## iridium (Fm$\bar{3}$m), random distribution of F on the Ir sublattice, defect-to-lattice-site ratio 12.0:100
PBEsol results
remark: the lattice partly rebuilt itself on relaxing
typical distance from F to the nearest F: 2.29 Å
typical distance from F to the nearest Ir: 2.10 Å
typical distance from Ir to the nearest Ir: 2.62 Å